Simulation summary

With MACE-MPA-0 (machine-learned potential), we obtain for ordered Sn0.8Ge0.2S0.6Te0.4 (R3m, no. 160) a shear modulus (Hill average) of 12.36 GPa, a Young's modulus (Hill average) of 31.76 GPa, a Poisson's ratio (Hill average) of 0.285, a longitudinal speed of sound in a polycrystal of 2.776 km/s, a transverse speed of sound in a polycrystal of 1.522 km/s and an elastic Debye temperature of 166.4 K.
Calculations on ScMn2S3 (Immm, no. 71) with PET-OMat-S (machine-learned potential) yield a shear modulus (Hill average) of 44.45 GPa, a Young's modulus (Hill average) of 113.0 GPa, a highest zone-centre vibration of the computed cell of 301.2 cm⁻¹, an energy of mixing from ScS and MnS in the Fm-3m structure of -33.23 meV/atom, a Poisson's ratio (Hill average) of 0.271 and a longitudinal speed of sound in a polycrystal of 5.930 km/s.
With PET-MAD-S 1.6+D3(BJ) (machine-learned potential), we obtain for Hf4PtS8Se2 (Cm, no. 8) a shear modulus (Hill average) of 21.55 GPa, a Young's modulus (Hill average) of 53.27 GPa and a Poisson's ratio (Hill average) of 0.236.
Calculations on Ba2SrHf2TiO9 (Cmmm, no. 65) with MACE-MPA-0 (machine-learned potential) yield a shear modulus (Hill average) of 97.51 GPa, a Young's modulus (Hill average) of 243.8 GPa, a highest zone-centre vibration of the computed cell of 770.5 cm⁻¹, a Poisson's ratio (Hill average) of 0.250, a longitudinal speed of sound in a polycrystal of 6.380 km/s and a transverse speed of sound in a polycrystal of 3.683 km/s.
With PET-OMat-S (machine-learned potential), we obtain for LiGaSSe (Pmn21, no. 31) (remark: doubtful: the cell is unstable against strain in DFT) a shear modulus (Hill average) of 16.21 GPa and a Young's modulus (Hill average) of 42.12 GPa.
With PBEsol+D3(BJ), we obtain for ordered Mg0.25Zn0.75O (P-43m, no. 215) a shear modulus (Hill average) of 23.45 GPa, a Young's modulus (Hill average) of 66.44 GPa and an energy of mixing from ZnO and MgO in the F-43m structure of -19.24 meV/atom.
With DFT (PBEsol), we obtain for In5AlAs4P2 (Pmm2) a shear modulus (Hill average) of 30.34 GPa, a Young's modulus (Hill average) of 78.24 GPa, a highest zone-centre vibration of the computed cell of 365.4 cm⁻¹, an energy of mixing from In5AlP6 and In5AlAs6 in the Pmm2 structure of 4.735 meV/atom, a Poisson's ratio (Hill average) of 0.290 and a Vickers hardness (empirical estimate) of 4.581 GPa.
Calculations on SnSi5C3Ge3 (Pm, no. 6) with PET-OMAD-S (machine-learned potential) yield a shear modulus (Hill average) of 70.45 GPa and a Young's modulus (Hill average) of 175.1 GPa.